With r2SCAN + Boltzmann transport with a constant mean free path, we obtain for La2B3Br [#187] (crystal structure from r2SCAN) (remark: not checked against measurements) a transverse orbital magnetoresistance Δρ/ρ (averaged over three axes, with field times mean free path at 100 T nm) of 4.5 %, a transverse orbital magnetoresistance Δρ/ρ (averaged over three axes, with field times mean free path at 1000 T nm) of 100 %, a longitudinal orbital magnetoresistance Δρ/ρ (averaged over three axes, with field times mean free path at 100 T nm) of 2.0 % and a longitudinal orbital magnetoresistance Δρ/ρ (averaged over three axes, with field times mean free path at 1000 T nm) of 30 %.

With LAK + Boltzmann transport with a constant mean free path, we obtain for GaPtLi2 [#216] (crystal structure from r2SCAN) (remark: not checked against measurements) a transverse orbital magnetoresistance Δρ/ρ (averaged over three axes, with field times mean free path at 100 T nm) of 0.36 %, a transverse orbital magnetoresistance Δρ/ρ (averaged over three axes, with field times mean free path at 1000 T nm) of 16 %, a longitudinal orbital magnetoresistance Δρ/ρ (averaged over three axes, with field times mean free path at 100 T nm) of 0.20 % and a longitudinal orbital magnetoresistance Δρ/ρ (averaged over three axes, with field times mean free path at 1000 T nm) of 7.1 %.

Calculations on Ga8CoLu2 [#123] (crystal structure from r2SCAN) with HSE06 + Boltzmann transport with a constant mean free path (remark: not checked against measurements) yield a transverse orbital magnetoresistance Δρ/ρ (averaged over three axes, with field times mean free path at 100 T nm) of 2.6 %, a transverse orbital magnetoresistance Δρ/ρ (averaged over three axes, with field times mean free path at 1000 T nm) of 55 %, a longitudinal orbital magnetoresistance Δρ/ρ (averaged over three axes, with field times mean free path at 100 T nm) of 1.1 % and a longitudinal orbital magnetoresistance Δρ/ρ (averaged over three axes, with field times mean free path at 1000 T nm) of 11 %.

Calculations on Sn3Ba5 [#140] (crystal structure from r2SCAN) with PBEsol + Boltzmann transport with a constant mean free path (remark: not checked against measurements) yield a transverse orbital magnetoresistance Δρ/ρ (averaged over three axes, with field times mean free path at 100 T nm) of 2.0 %, a transverse orbital magnetoresistance Δρ/ρ (averaged over three axes, with field times mean free path at 1000 T nm) of 80 %, a longitudinal orbital magnetoresistance Δρ/ρ (averaged over three axes, with field times mean free path at 100 T nm) of 0.35 % and a longitudinal orbital magnetoresistance Δρ/ρ (averaged over three axes, with field times mean free path at 1000 T nm) of 5.2 %.

With PBEsol + Boltzmann transport with a constant mean free path, we obtain for Au4Ca3 [#148] (crystal structure from r2SCAN) (remark: not checked against measurements) a transverse orbital magnetoresistance Δρ/ρ (averaged over three axes, with field times mean free path at 100 T nm) of 4.4 %, a transverse orbital magnetoresistance Δρ/ρ (averaged over three axes, with field times mean free path at 1000 T nm) of 94 %, a longitudinal orbital magnetoresistance Δρ/ρ (averaged over three axes, with field times mean free path at 100 T nm) of 2.3 % and a longitudinal orbital magnetoresistance Δρ/ρ (averaged over three axes, with field times mean free path at 1000 T nm) of 38 %.

Calculations on Pd5Ti3 [#123] (crystal structure from r2SCAN) with r2SCAN + Boltzmann transport with a constant mean free path (remark: not checked against measurements; the lattice has imaginary phonons at 295 K in one or more functionals) yield a transverse orbital magnetoresistance Δρ/ρ (averaged over three axes, with field times mean free path at 100 T nm) of 2.2 %, a transverse orbital magnetoresistance Δρ/ρ (averaged over three axes, with field times mean free path at 1000 T nm) of 54 %, a longitudinal orbital magnetoresistance Δρ/ρ (averaged over three axes, with field times mean free path at 100 T nm) of 0.78 % and a longitudinal orbital magnetoresistance Δρ/ρ (averaged over three axes, with field times mean free path at 1000 T nm) of 11 %.

Calculations on Rh6Sn4B [P63/mmc] (r2SCAN structure) with PBEsol + Boltzmann transport with a constant mean free path (remark: not checked against measurements) yield a transverse orbital magnetoresistance Δρ/ρ (averaged over three axes, with field times mean free path at 100 T nm) of 1.1 %, a transverse orbital magnetoresistance Δρ/ρ (averaged over three axes, with field times mean free path at 1000 T nm) of 44 %, a longitudinal orbital magnetoresistance Δρ/ρ (averaged over three axes, with field times mean free path at 100 T nm) of 0.43 % and a longitudinal orbital magnetoresistance Δρ/ρ (averaged over three axes, with field times mean free path at 1000 T nm) of 14 %.

Calculations on Ru3ScC [#221] (crystal structure from r2SCAN) with HSE06 + Boltzmann transport with a constant mean free path (remark: not checked against measurements) yield a transverse orbital magnetoresistance Δρ/ρ (averaged over three axes, with field times mean free path at 100 T nm) of 0.41 %, a transverse orbital magnetoresistance Δρ/ρ (averaged over three axes, with field times mean free path at 1000 T nm) of 23 %, a longitudinal orbital magnetoresistance Δρ/ρ (averaged over three axes, with field times mean free path at 100 T nm) of 0.040 % and a longitudinal orbital magnetoresistance Δρ/ρ (averaged over three axes, with field times mean free path at 1000 T nm) of 0.83 %.

With r2SCAN + Boltzmann transport with a constant mean free path, we obtain for Ag2LaSi2 [#139] (crystal structure from r2SCAN) (remark: not checked against measurements) a transverse orbital magnetoresistance Δρ/ρ (averaged over three axes, with field times mean free path at 100 T nm) of 0.75 %, a transverse orbital magnetoresistance Δρ/ρ (averaged over three axes, with field times mean free path at 1000 T nm) of 20 %, a longitudinal orbital magnetoresistance Δρ/ρ (averaged over three axes, with field times mean free path at 100 T nm) of 0.52 % and a longitudinal orbital magnetoresistance Δρ/ρ (averaged over three axes, with field times mean free path at 1000 T nm) of 16 %.

With PBEsol + Boltzmann transport with a constant mean free path, we obtain for In2AuNa [#63] (r²SCAN geometry, a < c < b setting) (remark: not checked against measurements) a transverse orbital magnetoresistance Δρ/ρ (averaged over three axes, with field times mean free path at 100 T nm) of 2.8 %, a transverse orbital magnetoresistance Δρ/ρ (averaged over three axes, with field times mean free path at 1000 T nm) of 57 %, a longitudinal orbital magnetoresistance Δρ/ρ (averaged over three axes, with field times mean free path at 100 T nm) of 1.4 % and a longitudinal orbital magnetoresistance Δρ/ρ (averaged over three axes, with field times mean free path at 1000 T nm) of 28 %.

With r2SCAN+SOC + Boltzmann transport with a constant mean free path, we obtain for LaAuGe [P63mc] (r2SCAN structure) (remark: not checked against measurements) a transverse orbital magnetoresistance Δρ/ρ (averaged over three axes, with field times mean free path at 100 T nm) of 1.2 %, a transverse orbital magnetoresistance Δρ/ρ (averaged over three axes, with field times mean free path at 1000 T nm) of 79 %, a longitudinal orbital magnetoresistance Δρ/ρ (averaged over three axes, with field times mean free path at 100 T nm) of 0.049 % and a longitudinal orbital magnetoresistance Δρ/ρ (averaged over three axes, with field times mean free path at 1000 T nm) of 0.82 %.

Calculations on TiSb2 [I4/mcm] (r2SCAN structure) with HSE06 + Boltzmann transport with a constant mean free path (remark: not checked against measurements) yield a transverse orbital magnetoresistance Δρ/ρ (averaged over three axes, with field times mean free path at 100 T nm) of 2.6 %, a transverse orbital magnetoresistance Δρ/ρ (averaged over three axes, with field times mean free path at 1000 T nm) of 97 %, a longitudinal orbital magnetoresistance Δρ/ρ (averaged over three axes, with field times mean free path at 100 T nm) of 2.3 % and a longitudinal orbital magnetoresistance Δρ/ρ (averaged over three axes, with field times mean free path at 1000 T nm) of 40 %.